Calculated properties

The reaction O-H* + EtI → O-C2H5* + HI (EtI = iodoethane) on a-SiO2 slab with 4.1 surface OH per nm² (cell footprint 1.45 nm², gas pressure set to 10 Pa) was studied in transition-state theory on r2SCAN+rVV10 (remark: this method missed its lab check on sticking probabilities; one patch of a glass that a learned potential made; the slab has a lower form), where its activation energy for reaction out of the adsorbed state from the Arrhenius equation at 250 °C equals 1.94 eV, its log10 of the first-order pre-exponential factor for reaction of the adsorbed species in s⁻¹ at 250 °C equals 12.9, its log k (base 10, k in s⁻¹) for the surface reaction from the adsorbed state at 250 °C equals -5.8, its log10 of the back-reaction rate constant in s⁻¹ at 250 °C equals -0.8 and its log10 of the reactive sticking coefficient at 250 °C equals -15.9.
Within HSE06 on r2SCAN geometries, a Zn atom (bonded to 5 O; 3.85 Å from the defect) at an O vacancy (charge 0; the missing O was bonded to 2 In and 1 Zn; nearest metals Zn at 1.7 Å, In at 1.8 Å, In at 2.3 Å, Ga at 3.2 Å and Ga at 3.2 Å) in amorphous InGaZnO4 (cooled at 270 K/ps) (remark: such values missed their lab check; a learned potential made the glass) is found to have a ⁶⁷Zn C_Q of 34.5 MHz.